At the r2SCAN+rVV10 level, tetragonal P42/nmc Hf0.5Zr0.5O2 with N occupying 3.12% of anion sites and compensating V_O on 1.56% of O sites (in-plane cell vectors of the polar phase's (001) plane scaled by -2% biaxial strain, own orientation of lowest energy, one special quasi-random Hf16Zr16O61N2 cell) (remark: not checked against measurements) shows a shortest edge of the pseudocubic cell of 4.941 Å, a middle edge of the pseudocubic cell of 5.129 Å and a longest edge of the pseudocubic cell of 5.143 Å. At the HSE06 hybrid DFT level, monoclinic ZrO2 of space group P21/c doped with Sc at a 3.12% cation-site fraction and H at a 1.56% anion-site fraction (zero pressure, one Zr31ScO63H SQS) (remark: not checked against measurements) shows a shortest edge of the pseudocubic cell of 5.150 Å, a middle edge of the pseudocubic cell of 5.191 Å and a longest edge of the pseudocubic cell of 5.320 Å. At the DFT (PBEsol) level, non-polar orthorhombic (Pbcn) ZrO2 with S on 3.12% of the anion sites (fully relaxed Zr32O62S2 supercell) (remark: not checked against measurements) shows a shortest edge of the pseudocubic cell of 5.053 Å, a middle edge of the pseudocubic cell of 5.200 Å and a longest edge of the pseudocubic cell of 5.626 Å. At the r2SCAN meta-GGA level, Ti:HfO2 in the antipolar Pbca phase, 12.5 cation% Ti (in-plane cell vectors of the polar phase's (111) plane scaled by -2% biaxial strain, own orientation of lowest energy, one special quasi-random Hf28Ti4O64 cell) (remark: not checked against measurements) shows a shortest edge of the pseudocubic cell of 4.936 Å, a middle edge of the pseudocubic cell of 4.999 Å and a longest edge of the pseudocubic cell of 5.172 Å. According to r2SCAN meta-GGA, HfO2:(La,Ta) in the polar Pca2₁ phase, on 6.25% and 6.25% of cation sites respectively (in-plane cell vectors of the polar phase's (001) plane scaled by 0% biaxial strain, own orientation of lowest energy, one special quasi-random Hf28La2Ta2O64 cell) (remark: not checked against measurements) has a shortest edge of the pseudocubic cell of 5.070 Å, a middle edge of the pseudocubic cell of 5.096 Å and a longest edge of the pseudocubic cell of 5.274 Å. At the r2SCAN meta-GGA level, Y:Hf0.5Zr0.5O2 in the antipolar Pbca phase, 12.5 cation% Y, with compensating V_O on 3.12% of O sites (in-plane cell vectors of the polar phase's (001) plane scaled by +2% biaxial strain, own orientation of lowest energy, one special quasi-random Hf14Zr14Y4O62 cell) (remark: not checked against measurements) shows a shortest edge of the pseudocubic cell of 5.013 Å, a middle edge of the pseudocubic cell of 5.192 Å and a longest edge of the pseudocubic cell of 5.378 Å. According to r2SCAN+rVV10, m-phase Hf0.5Zr0.5O2 (P21/c), Mg dopant at 3.12% of cation sites, O vacancies at 1.56% (charge-compensating) and 1.56% (uncompensated) of O sites (zero pressure, one Zr16Hf15MgO62 SQS) (remark: not checked against measurements) has a shortest edge of the pseudocubic cell of 5.113 Å, a middle edge of the pseudocubic cell of 5.194 Å and a longest edge of the pseudocubic cell of 5.273 Å. According to r2SCAN meta-GGA, orthorhombic antipolar Hf0.5Zr0.5O2 (space group No. 61, Pbca) containing strontium on 6.25% and tungsten on 6.25% of its cation sites (zero pressure, one Hf14Zr14Sr2W2O64 SQS) (remark: not checked against measurements) has a shortest edge of the pseudocubic cell of 5.057 Å, a middle edge of the pseudocubic cell of 5.112 Å and a longest edge of the pseudocubic cell of 5.257 Å.